First-principles data

crystal, case, theory, remark, result
gaseous NiO2⁺, "doublet, cation of: nickel dioxide", ωB97M-V//ωB97X-D3(BJ), spin-contaminated, electronic energy of the sextet relative to the doublet 0.15 eV
gaseous MnCl(CO)5⁺, "doublet, cation of: pentacarbonylchloromanganese", ωB97M-V//ωB97X-D3(BJ), a ground state's spin is unsure, electronic energy of the sextet relative to the doublet -0.03 eV
gaseous MoCpMe⁻, "doublet, anion of: (cyclopentadienyl)(methyl)molybdenum", PBE0-D3(BJ)//ωB97X-D3(BJ), -, electronic energy of the sextet relative to the doublet 0.03 eV; ΔE_elec (quartet − doublet) 0.28 eV
gaseous Mo(EtCp)(CO), name: carbonyl(ethylcyclopentadienyl)molybdenum, B2GP-PLYP-D3(BJ)//ωB97X-D3(BJ), spin-contaminated, electronic energy of the sextet relative to the doublet 0.42 eV; ΔE_elec (quartet − doublet) 0.48 eV
gaseous Mn(EtCp)2, name: bis(ethylcyclopentadienyl)manganese, r2SCAN-D4//ωB97X-D3(BJ), a ground state's spin is unsure, electronic energy of the sextet relative to the doublet 0.37 eV